Simulation summary

trigonal InSiTe$_3$ (P$\bar{3}$1m, trigonal), mobile electrons / r²SCAN + SOC (remark: The undoped crystal's own electrons and holes change the coefficient by 10 μV/K or more up to 10¹⁸ per cm³ at 600 K and up to 10¹⁹ at 900 K, and the second set's often at heavier doping and lower temperature too. Those values hang on the gap, and on giving electrons and holes the same relaxation time. r2SCAN usually makes a gap too narrow. HSE06 gives these bands a gap of 0.81 eV) / thermopower at 900 K for a doping level of 1e+18 cm⁻³ -188 μV/K / thermopower at 900 K for a doping level of 1e+19 cm⁻³ -364 μV/K / thermopower at 900 K for a doping level of 1e+20 cm⁻³ -237 μV/K / thermopower at 900 K for a doping level of 1e+21 cm⁻³ -84 μV/K
hexagonal NaHg$_2$O$_2$I (P6$_2$22, hexagonal), holes / HSE06 + SOC / thermopower at 900 K for a doping level of 1e+18 cm⁻³ 746 μV/K / thermopower at 900 K for a doping level of 1e+19 cm⁻³ 547 μV/K / thermopower at 900 K for a doping level of 1e+20 cm⁻³ 350 μV/K / thermopower at 900 K for a doping level of 1e+21 cm⁻³ 161 μV/K
monoclinic Ca$_4$Al$_2$Si$_2$O$_{11}$ (C2, monoclinic), mobile electrons / r²SCAN + SOC / thermopower at 900 K for a doping level of 1e+18 cm⁻³ -565 μV/K / thermopower at 900 K for a doping level of 1e+19 cm⁻³ -368 μV/K / thermopower at 900 K for a doping level of 1e+20 cm⁻³ -188 μV/K / thermopower at 900 K for a doping level of 1e+21 cm⁻³ -83 μV/K
orthorhombic CaAlO(BO$_3$) (Ccc2, orthorhombic), mobile electrons / HSE06 + SOC / thermopower at 900 K for a doping level of 1e+18 cm⁻³ -554 μV/K / thermopower at 900 K for a doping level of 1e+19 cm⁻³ -357 μV/K / thermopower at 900 K for a doping level of 1e+20 cm⁻³ -172 μV/K
trigonal LiSmCu$_2$P$_2$ (P$\bar{3}$m1, trigonal), mobile electrons / HSE06 / thermopower at 900 K for a doping level of 1e+18 cm⁻³ -14 μV/K / thermopower at 900 K for a doping level of 1e+19 cm⁻³ -15 μV/K / thermopower at 900 K for a doping level of 1e+20 cm⁻³ -20 μV/K / thermopower at 900 K for a doping level of 1e+21 cm⁻³ -39 μV/K
LuGaO3 (P63cm), holes / r²SCAN + SOC (remark: The holes are so heavy that they may hop rather than move in bands, which the calculation assumes) / thermopower at 900 K for a doping level of 1e+18 cm⁻³ 853 μV/K / thermopower at 900 K for a doping level of 1e+19 cm⁻³ 654 μV/K / thermopower at 900 K for a doping level of 1e+20 cm⁻³ 456 μV/K / thermopower at 900 K for a doping level of 1e+21 cm⁻³ 259 μV/K
orthorhombic Sr$_3$CaS$_4$ (Cmmm, orthorhombic), mobile electrons / HSE06 + SOC / thermopower at 900 K for a doping level of 1e+18 cm⁻³ -639 μV/K / thermopower at 900 K for a doping level of 1e+19 cm⁻³ -441 μV/K / thermopower at 900 K for a doping level of 1e+20 cm⁻³ -248 μV/K / thermopower at 900 K for a doping level of 1e+21 cm⁻³ -92 μV/K
orthorhombic Ba$_3$ThSe$_7$ (Imm2, orthorhombic), mobile electrons / r²SCAN + SOC (remark: The undoped crystal's own electrons and holes change the coefficient by 10 μV/K or more up to 10¹⁸ per cm³ at 900 K, and the second set's often at heavier doping and lower temperature too. Those values hang on the gap, and on giving electrons and holes the same relaxation time. r2SCAN usually makes a gap too narrow. HSE06 gives these bands a gap of 1.72 eV) / thermopower at 900 K for a doping level of 1e+18 cm⁻³ -623 μV/K / thermopower at 900 K for a doping level of 1e+19 cm⁻³ -438 μV/K / thermopower at 900 K for a doping level of 1e+20 cm⁻³ -241 μV/K / thermopower at 900 K for a doping level of 1e+21 cm⁻³ -49 μV/K